1. a-InGaZnO$_{4}$ (cooling rate 270 K/ps), Zn atom (bonded to 4 O; 3.57 Å from the defect) at an O vacancy holding one H (charge +1; as H on metal; the missing O was bonded to 1 In, 1 Ga and 1 Zn; nearest metals Ga at 2.0 Å, In at 2.1 Å, Zn at 2.7 Å, In at 3.1 Å and Ga at 3.4 Å): HSE06 on r²SCAN geometries (remark: such values missed their lab check; a learned potential made the glass; the sign means little, as η is near 1) ⁶⁷Zn C_Q 18.5 MHz